DFT results

Mg1 Rh5 Ti4 (P4/mmm, No. 123), (110) surface, film thickness 8.8 Å / DFT (PBEsol) / work function Φ 4.35 eV
Ba1 Cl2 H1 (P2/m, No. 10) / rSCAN (remark: doubtful) / hole conductivity effective mass (directional harmonic mean) 1.382 m_e
Ag1 Sn1 Te3 Y1 (P2₁/m, No. 11), (110) surface, film thickness 7.6 Å / vdW-DF2 / electron affinity 4.23 eV
Hf1 N4 O6 Ti5 (Cm, No. 8), vanadium on the Ti site (site 2 of 5), 1/15 substitution / r2SCAN+rVV10 / total spin moment ms of the cell 1 Bohr magnetons / largest local magnetic moment (spin contribution) 0.712 Bohr magnetons
Ba2 Cd1 (I4/mmm, No. 139), (110) surface, film thickness 11.9 Å / r2SCAN+SOC / density of states N(E) averaged over approximately EF ± 0.2 eV 1.033 states/eV per atom
Mo2 Ta3 (I4/mmm, No. 139) / DFT (PBEsol) / stiffness matrix element C33 369.8 GPa / stiffness matrix element C44 57.02 GPa / Voigt-Reuss-Hill Poisson ratio ν_VRH 0.358 / vL (polycrystal) 4.773 km s⁻¹ / polycrystalline transverse sound velocity 2.244 km s⁻¹ / θD from elastic constants 295.0 K
Ca1 Mg1 Sn1 (P4/nmm, No. 129), Bi on the Sn site, 1/8 substitution / PET-OMat-S (machine-learned potential) / ΔE_sub 0.07 eV
CsCl-type YbZn, Au on the Zn site, 1/16 substitution / DFT-LDA (remark: doubtful) / density of states N(E) averaged over approximately EF ± 0.4 eV 0.526 states/eV per atom
Co1 Sc3 Zn2 (P4/mmm, No. 123) / HSE06 hybrid DFT / theoretical electronic band gap 0.00 eV
Br1 Te2 Th1 Tl1 (P2₁/m, No. 11), (110) surface, film thickness 8.0 Å / r2SCAN+SOC / electron affinity 4.05 eV
Ca2 Sn1 Zn1 (P4/mmm, No. 123), neutral Ca self-interstitial, 32-atom supercell, elemental reference states / r2SCAN meta-GGA / E_form 1.02 eV
Ge3 O4 (Pbam, No. 55), (010) surface, film thickness 16.7 Å / DFT-LDA / valence band maximum below the vacuum level 6.02 eV
Co1 Ga2 Sc4 Zn1 (R-3m, No. 166), neutral antisite Zn on the Co sublattice, 32-atom simulation cell / r2SCAN meta-GGA / avg. 1NN radial relaxation around the defect (+ outward, − inward) 0.048 Å / displacement d_max of the most displaced host atom 0.054 Å
Ge2 Ni4 Pd3 Pt1 Ti2 (I4mm, No. 107) / MACE-MPA-0 (machine-learned potential) / maximum phonon frequency at Γ (simulation cell) 273.4 cm⁻¹
Bi2 Mg1 O6 (P4₂/mnm, No. 136), Re on the Bi site, 1/8 substitution / r2SCAN+D3(BJ) / total spin moment ms of the cell 0.074 Bohr magnetons / largest local magnetic moment (spin contribution) 0.023 Bohr magnetons
Ag1 Au1 In1 (P4/nmm, No. 129) / MACE-MPA-0 (machine-learned potential) / wavenumber of the lowest-lying optical phonon at the Brillouin zone centre (negative if imaginary) 38.06 cm⁻¹
Hf1 O12 Sn3 Zn4 (P-1, No. 2) / DFT (PBEsol) / volume 11.1 Å3/atom
Mg6 Sc6 Ti2 Zr1 (Fmmm, No. 69) / DFT (PBEsol) / volume 21.8 Å3/atom
Cu9 In2 Mg1 (C2/m, No. 12), neutral Cu vacancy (site 2 of 3), 36-atom supercell, elemental reference states / r2SCAN meta-GGA / E_form 0.98 eV
Au1 Cl6 Cu1 Rb2 (I4/mmm, No. 139) / r2SCAN+D3(BJ) / theoretical min. direct gap 0.290 eV
stannite Cu2ZnGeS4 (I-42m) / HSE06 hybrid DFT / theoretical maximum gap around the Fermi energy 1.701 eV / theoretical occupied-unoccupied gap 1.701 eV; vs expt.: band gap 2.25 eV (stannite, 300 K, direct)
Co1 Pd1 V6 (Pm-3, No. 200) / r2SCAN meta-GGA / theoretical density 7.502 g/cc / mean NN distance 2.379 Å / mean bond length at the Co site for 12-fold coordination 2.618 Å / mean bond length at the Pd site for 12-fold coordination 2.644 Å
Mn3CoSi4 (R3) / PBEsol+DMFT / largest persistent d-electron local moment in the paramagnet 0.643 Bohr magnetons / largest instantaneous d-shell magnetic moment 1.966 Bohr magnetons
Ag6 Sr1 Zn6 (C2/m, No. 12), Au on the Zn site (site 1 of 2), 1/12 substitution / r2SCAN meta-GGA / ΔE_sub -0.53 eV
As4 Be1 Cd1 Ge2 (I-4, No. 82) / PBEsol+D3(BJ) / theoretical maximum gap around the Fermi energy 0.345 eV / theoretical occupied-unoccupied gap 0.345 eV
Ti3TaGa2C2 (P3m1) / r2SCAN meta-GGA / volume 13.7 Å3/atom
Pb4 S4 Se1 Sn1 (Cm, No. 8) / DFT-LDA (remark: doubtful: the gap is so narrow that the bands may be inverted) / electron effective mass m* 0.14 m_e
ordered Ge₀.₂₅Si₀.₇₅ (I-42d, No. 122), (110) surface, d_slab = 3.9 Å, hydrogen termination / HSEsol+SOC / valence band maximum below the vacuum level 5.47 eV
Cu4 K2 Se9 Y4 (C2/m, No. 12), neutral K vacancy, 38-atom supercell, elemental reference states / r2SCAN+SOC (remark: doubtful: it includes the strain energy of another functional's geometry) / E_form 3.02 eV
Al2 Ge1 Rh2 (P-3m1, No. 164) / PBEsol+DMFT / largest persistent d-electron local moment in the paramagnet 0.002 Bohr magnetons / largest instantaneous d-shell magnetic moment 1.131 Bohr magnetons / quasiparticle mass enhancement 1.049
Ga1 Si3 Y3 (Imm2, No. 44), (100) surface, film thickness 9.7 Å / HSE06 hybrid DFT / work function Φ 3.74 eV
Mo5 Ta2 (R-3m, No. 166), (10-11) surface, film thickness 7.6 Å / HSE06 hybrid DFT (remark: doubtful: it includes the strain energy of another functional's geometry) / surface energy per unit area 3.61 J/m^2